DFT results

When F impurity at the hcp Ru (10$\bar{1}$1)[1$\bar{2}$10] symmetric tilt GB (solute coverage of 1.52 nm⁻²) is calculated with RPBE (remark: the same calculation in r2SCAN missed its lab check), the energy change on moving the solute from its most stable bulk Ru site to the most stable segregation site (negative if bound) is -0.70 eV.